Simulation summary

According to HSE06+D3(BJ), a Se vacancy near the interface of amorphous HfO2 on monolayer WSe2 (1.6 Å into monolayer WSe<sub>2</sub> from interface 1, site bonded to 3 W) (remark: one site in one model; this method missed its lab check) has an isotropic W-183 hyperfine coupling constant of the atom with the largest spin density, charge state -1 of -25.7 MHz.

According to LDA on r2SCAN+rVV10 geometries, an orthorhombic (Pca2_1) Hf<sub>0.5</sub>Zr<sub>0.5</sub>O<sub>2</sub>(001) ferroelectric capacitor with Mo(110) electrodes at zero bias (film: 10 cation layers, ordered alloy, single domain, electrodes: BCC Mo strained to film, interfaces: abrupt, polarization reference: cubic fluorite) (remark: not checked against measurements) has an out-of-plane electric field in the film (negative when opposite to the polarization) of -0.8 MV/cm.

At the PBE0-D3(BJ)//ωB97X-D3(BJ) level, the gas-phase ion-pair formation e⁻ + MoMeF → MoMe⁺ + F⁻ + e⁻ (remark: not checked against measurements) shows an E<sub>th</sub> (thermochemical, 0 K) of 9.16 eV.

At the ωB97M(2)//PBE0-D3(BJ) level, the gas-phase reaction BH2OCH(CH2N(CH3)2)(CH3) → BH2OCH(CH2NCH3)(CH3) + CH3 (remark: not checked against measurements) shows an enthalpy of reaction at 298 K of 314.2 kJ/mol.

According to r2SCAN+rVV10, a free-standing (110) film of 5 cation layers cut from zinc blende (F-43m) ZnO (indexed on a 4.5 × 4.5 × 4.5 Å cell, bare) (remark: not checked against measurements) has a magnitude of the cation off-centring relative to the anions, parallel to the surface, at the centre of the film of 0.044 Å and an out-of-plane polar displacement of cations relative to anions at the film centre (magnitude) of 0.000 Å.

At the B2GP-PLYP-D3(BJ)//ωB97X-D3(BJ) level, the gas-phase dissociative ionization e⁻ + TeMeBr → TeMe⁺ + Br + 2 e⁻ (remark: not checked against measurements) shows an E<sub>th</sub> (thermochemical, 0 K) of 10.42 eV.

At the DFT-LDA level, tetragonal-phase Hf<sub>0.5</sub>Zr<sub>0.5</sub>O<sub>2</sub> (P42/nmc) with substitutional nitrogen on 6.25% of the anion sublattice and 3.12% of oxygen sites left empty as compensating vacancies (zero external stress, random alloy modelled by one Hf<sub>16</sub>Zr<sub>16</sub>O<sub>58</sub>N<sub>4</sub> SQS) (remark: the same calculation in r2SCAN+rVV10 missed its lab check; the cell is held, and may deform if free) shows a mean static dielectric constant at fixed strain of 37.1, a lowest eigenvalue of the clamped static dielectric tensor of 23.3, an ε<sub>2</sub>^S (static, ε<sub>1</sub>^S ≤ ε<sub>2</sub>^S ≤ ε<sub>3</sub>^S, principal values) of 39.8 and a largest principal static dielectric constant at fixed strain of 48.2.

At the r2SCAN with half a core hole level, an O atom (neighbours In at 2.07 Å (which has 5 O), Zn at 2.13 Å (5 O), In at 2.22 Å (5 O), In at 2.27 Å (5 O)) in low-density a-InGaZnO<sub>4</sub> (ρ = 4.75 g/cm³) (defect-free, melt-quenched sample 1, broadened by 1 eV, energy scale aligned to the experimental peak of ZnO) (remark: not checked against measurements; a learned potential made the glass) shows an absolute height of the 1st of 4 peaks in the oxygen K-edge absorption spectrum of 1.04 Mb, a maximum cross-section σ<sub>max</sub> of O K-edge absorption peak 2 of 4 of 1.04 Mb, an O K-edge absorption cross section at the 3rd of 4 peaks of 0.52 Mb and an O K-edge absorption cross section at the 4th of 4 peaks of 0.50 Mb.

According to r2SCAN-D4//PBE0-D3(BJ), the gas-phase reaction W(nPr)F5 → WF5 + nPr has a bond dissociation enthalpy at 298 K of 204.3 kJ/mol.

According to scalar-relativistic CCSD(T), the iodine–cesium neutral-atom pair in isolation (pair energy minus the sum of the isolated-atom energies, lowest state found) (remark: not checked against measurements) has an E<sub>int</sub> at R = 0.8 Å of 824.3 eV, an E<sub>int</sub> at R = 0.9 Å of 534.8 eV, an E<sub>int</sub> at R = 1 Å of 353.4 eV, an E<sub>int</sub> at R = 1.1 Å of 241.0 eV, an E<sub>int</sub> at R = 1.2 Å of 168.8 eV and an E<sub>int</sub> at R = 1.3 Å of 120.6 eV.

At the ωB97M-V//ωB97X-D3(BJ) level, e + RuCl2(CO)3 → CO + RuCl2(CO)2+ + 2e (dissociative ionization, gas phase) (remark: not checked against measurements; a ground state's spin is unsure) shows an E<sub>th</sub> (thermochemical, 0 K) of 10.62 eV.

According to r2SCAN+rVV10, a C atom (in CO; bonded to O, and to Ni of the surface) of reacted Mo(CO)6 (split into C5MoO5 (on Al and Ni) and CO (on Ni)) on clean NiAl(110) (adsorbed at a surface density of 1.08 × 10¹⁴ per cm²) (remark: other products may be lower) has a length of the C–O bond of 1.15 Å, a carbon–nickel bond distance to the surface of 1.75 Å and a height above the topmost non-hydrogen atom of the adsorbate-free surface of 1.8 Å.

According to HSE06-D3(BJ)//r2SCAN+rVV10, the reaction Hf* + MoF6(g) → [1 Mo in Hf's place, with 2 F adsorbed]* + HfF4(g) at a top Hf atom (originally bonded to 5 O) on amorphous HfO<sub>2</sub> at zero adsorbate coverage (surface area of 1.19 nm² per cell) (remark: not checked against measurements; one patch of a glass that a learned potential made) has a ΔE of the conversion reaction of -4.07 eV.

According to HSE06 hybrid DFT, a vacancy of Al in theta-Al2O3 (C2/m) (charge +1, spin 1, on the Al site with 4 O at a mean 1.77 Å, about C1 symmetry, nucleus: O with 4 Al at 1.81 to 2.03 Å, 2.65 Å from the atom with the most spin) (remark: the state is in doubt) has a ¹⁷O principal hyperfine coupling constant (smallest in magnitude) of -0.63 MHz, an oxygen-17 hyperfine interaction tensor eigenvalue with the middle absolute value of -0.65 MHz, a largest-magnitude principal value of the ¹⁷O hyperfine tensor of -8.36 MHz and a core contribution to the ¹⁷O Fermi contact term of 1.95 MHz.

According to r2SCAN meta-GGA, the Σ31 (651)[-111] symmetric tilt grain boundary in bcc Nb (remark: not checked against measurements) has a work of separation of the perfect crystal along the grain boundary planes of 4.68 J m⁻².

According to rev-vdW-DF2, SiHI<sub>3</sub> adsorbed on the Si-terminated (10-11) surface of hexagonal MoSi<sub>2</sub> has a zero-point energy change on adsorption (ΔZPE) of 0.01 eV, a total net Bader charge summed over the adsorbate atoms of 0.02 e, a ΔWF on adsorption, 1.07 nm² per adsorbate of -0.36 eV and a highest adsorbate normal-mode frequency (harmonic approximation) of 2178 1/cm.

According to HSE06 hybrid DFT, a vacant O site with NH introduced, located close to where amorphous SiO<sub>2</sub> meets amorphous InGaZnO<sub>4</sub> in model 2 (0.5 Å from interface 2 on the amorphous InGaZnO<sub>4</sub> side) (remark: one site in one model; the passivant doesn't stay bonded at the defect; this method missed its lab check) has an isotropic N-14 hyperfine coupling constant of the atom with the largest spin density, charge state +1 of 27.5 MHz.

At the B3LYP-D4/C-PCM with no outer waters level, [VOCl(H<sub>2</sub>O)<sub>4</sub>]+ in aqueous media (spin doublet, distorted octahedral coordination) shows a highest harmonic frequency of 3831 1/cm.

According to r2SCAN+rVV10, TiCl4 adsorbed on GaN(0001), with three Cl for every four top Ga atoms (coverage 0.95 per nm², intact) (remark: the slab has an unscreened polarization field) has a slab deformation energy of 0.00 eV, a deformation energy of the adsorbate of 0.00 eV, an interaction energy of adsorbate and substrate frozen in their adsorbed geometries of -0.37 eV, an adsorption energy contribution from nonlocal vdW correlation of -0.29 eV, a ΔE<sub>ZPE</sub> on adsorption of 0.01 eV and a harmonic wavenumber of the highest-frequency adsorbate mode of 506 1/cm.

At the PBE0-D3(BJ)//ωB97X-D3(BJ) level, the gas-phase dissociative ionization e⁻ + MoO(acac)2 → Mo(acac)2⁺ + O + 2 e⁻ (acac: acetylacetonato) (remark: not checked against measurements) shows an E<sub>th</sub> (thermochemical, 0 K) of 11.56 eV.

At the r2SCAN ΔSCF on r2SCAN+rVV10 geometries level, a surface Si atom (bonded to Si and 4 Ti, and to Hf of the adsorbate; 0.2 Å above the adsorbate-free surface's top heavy atom) beside intact adsorbed HfCp(NMe2)3 on bare C54-TiSi2(001) (coverage 0.64 per nm²) (remark: its lab check passed, but had no case like this; the thin slab distorts; the surface is metastable, as it has a lower form; partly dissociated, with a bond stretched by over 18%) shows a Si 2p3/2 core-level binding energy relative to E<sub>F</sub> (calibrated against one experimental peak) of 98.92 eV, a XPS chemical shift of Si 2p3/2 from the substrate component of -0.05 eV, an initial-state contribution to the Si 2p3/2 core-level shift relative to the substrate peak of 0.09 eV and a ΔBE_final(Si 2p3/2) vs. substrate peak of -0.14 eV.

At the r2SCAN+rVV10 level, the reaction MoOF4 → MoOF3* + F* at a full inhibitor layer of (dimethylamino)trimethylsilane (bound by SiMe3(NMe2) + H* → SiC3H9* + C2H7N; 2.8 per nm²) on amorphous SiO2 with 4.1 OH per nm² (1.45 nm² cell) (remark: an unconfirmed saddle; one patch of a glass that a learned potential made; the slab has a lower form) shows a reacting Mo-O distance at the transition state of 2.12 Å, a reacting F-Si distance at the transition state of 2.10 Å, a reacting Mo-F distance at the transition state of 1.99 Å and a reacting O-Si distance at the transition state of 1.73 Å.

At the LAK on r2SCAN geometries level, an O atom (bonded to 3 In and 1 Zn; 3.24 Å from the defect) at interstitial H (charge -1; as a hydroxyl; nearest metals Ga at 2.4 Å, In at 2.5 Å, In at 2.6 Å, Zn at 2.7 Å and In at 3.0 Å) in amorphous mixed oxide of indium, gallium and zinc in the atomic proportions 2:1:1 (remark: such values missed their lab check; a learned potential made the glass; it may ionize in a larger cell; metals trap two of the electrons, and in HSE06 such forms are almost never as stable as charge +1) shows an electric quadrupole coupling constant C_Q of the O-17 nucleus of 1.93 MHz.

According to r2SCAN + Boltzmann transport with a constant mean free path, B2 ScZn (Pm-3m, cubic) (relaxed using the r2SCAN functional) (remark: not checked against measurements) has an orbital contribution to the transverse MR ratio (3-axis avg., B·λ = 100 T·nm) of 0.94 %, an orbital contribution to the transverse MR ratio (3-axis avg., B·λ = 1000 T·nm) of 20 %, an orbital contribution to the longitudinal magnetoresistance at Bλ = 100 T nm, averaged over x, y and z of 0.22 % and an orbital contribution to the longitudinal magnetoresistance at Bλ = 1000 T nm, averaged over x, y and z of 4.3 %.

According to transition-state theory on rev-vdW-DF2//r2SCAN+rVV10, the reaction OH* + aniline → NHPh* + H2O (surface group's replacement) on hydroxylated bixbyite Y2O3(111), with 3.1 bridging OH per nm² (1.94 nm² cell) (remark: not checked against measurements; a higher saddle may lie on the way; the product isn't quite the equation's; the products lie above the transition state) has a log k (base 10, s⁻¹) referenced to the adsorbed state, T = 100 °C of 2.2, a log k (base 10, s⁻¹) referenced to the adsorbed state, T = 200 °C of 4.6, a log k (base 10, s⁻¹) referenced to the adsorbed state, T = 300 °C of 6.1 and a log k (base 10, s⁻¹) referenced to the adsorbed state, T = 400 °C of 7.2.

According to optB88-vdW//r2SCAN+rVV10, the reaction RuO4 → RuO3* + O* at a full inhibitor layer of methanethiol (bound by MeSH → CH3S* + ½ H2; 6.3 per nm²), less one molecule per cell, on clean Ru(0001) (A = 1.57 nm² per cell) (remark: not checked against measurements; from a constrained structure, not a true saddle; the inhibitors move aside, over an unknown barrier) has an apparent activation energy relative to the separated reactants of -3.26 eV and a change in transition-state energy on inhibition, inhibited minus uninhibited, most favourable site on each surface of 1.30 eV.

At the rev-vdW-DF2//r2SCAN+rVV10 level, the etch step (*Ge)3GeF + HF(g) + HF(g) → (*Ge)2GeF2 + *GeH + HF(g) (HF breaking the Ge-Ge back bond, with a second HF as the proton's relay) on Ge(111), with one H on each top Ge atom (1.25 nm² cell) (remark: r2SCAN+rVV10 missed its lab check on barriers) shows an E<sub>a</sub> (from the adsorbed state) of 2.08 eV, an E<sub>TS</sub> (relative to separated reactants) of 1.22 eV and a transition-state energy relative to the adsorbed products of 1.26 eV.

At the r2SCAN + Boltzmann transport with a constant mean free path level, B2 SrCd (relaxed using the r2SCAN functional) (remark: this method missed its lab check; the bands' parts of the mean Hall coefficient nearly cancel, so unequal scattering could change even its sign) shows an apparent carrier concentration from the magnitude of the mean Hall coefficient at 295 K of 8.55 ×10²² cm⁻³ and a 295 K Hall mobility per nm of MFP of 0.527 cm²/(V s).

According to r2SCAN-D4//PBE0-D3(BJ), the gas-phase reaction Hf(NEtMe)(OMe)3 → Hf(NEtMe)(OMe)2 + OMe (remark: not checked against measurements) has a bond dissociation enthalpy at 298 K of 459.2 kJ/mol.

According to LAK on r2SCAN geometries, an In atom (bonded to 6 O at 2.14 to 2.39 Å) in amorphous In-Zn oxide (In:Zn = 5:1) (defect-free, quenched sample 2) (remark: such values missed their lab check, which had only other elements; a learned potential made the glass; the sign means little, as η is near 1) has a ¹¹⁵In quadrupolar coupling constant C_Q of -116 MHz.

At the r2SCAN-D4//ωB97X-D3(BJ) level, the gas-phase dissociation TaCl4(acac) → TaCl3(acac) + Cl (acac: acetylacetonato) (remark: not checked against measurements) shows an energy required to break the bond at T = 0 K of 3.66 eV.

According to RPBE//rev-vdW-DF2, a (112) slab of tetragonal V-Al compound VAl<sub>3</sub> (I4/mmm, tetragonal) (axes: 3.8 × 3.8 × 8.3 Å) (remark: not checked against measurements) has a specific surface energy of 1.38 J m⁻².